DFT results

Compound, Space group, System, Theory, Remark, Result
C38-type AlMnGe, -, -, r2SCAN+SOC, -, "orbital moments (spins along c, Mn) 0.020 μB; orbital moments (spins along a, Mn) 0.019 μB"
BaB5O7F3, Cmc21, -, r2SCAN meta-GGA, -, rms displacement along one axis at 0 K (Ba) 0.037 Å; rms displacement along one axis at 0 K (B) 0.054 Å; rms displacement along one axis at 0 K (O) 0.059 Å; rms displacement along one axis at 0 K (F) 0.070 Å
AgGa3As2Se2, P-4m2, "Mn on Ga's site, site 2f at 0.5 0.5 0.26, in the growth that favours it most", r2SCAN with HSE06 band edges, -, formation energy with Fermi level at valence band top (charge 0) 0.81 eV; formation energy with Fermi level at valence band top (charge -1) 1.10 eV
AuAg3Hf2, P4mm, 197Au Mössbauer resonance, r2SCAN meta-GGA, -, quadrupole splitting (Au) -0.72 mm/s; field gradient Vzz (Au) -6.80 ×10²¹ V/m²; field gradient's asymmetry (Au) 0.00
AlLa3O6, Cmc21, Fe dopant on an Al site, r2SCAN with HSE06 band edges, "further charges may be stable; Its formation energy is below zero at every Fermi level, so either the crystal takes up this defect in bulk, or a competing phase that would limit it isn't listed", transition level above valence band (+3/+2) 0.58 eV
La3Ca2N4, C2/m, -, r2SCAN meta-GGA, -, energy above hull 19 meV/atom; cohesive energy 5.20 eV/atom; density 5.12 g/cm³
IrNi6Cr2, Fmmm, 193Ir Mössbauer resonance, r2SCAN meta-GGA, -, quadrupole splitting (Ir) -1.46 mm/s; field gradient Vzz (Ir) -9.45 ×10²¹ V/m²; field gradient's asymmetry (Ir) 0.00
GaTiSbO6, P42nm, -, r2SCAN+SOC, -, undoped carriers of each sign (900 K) 2.9e+14 per cm³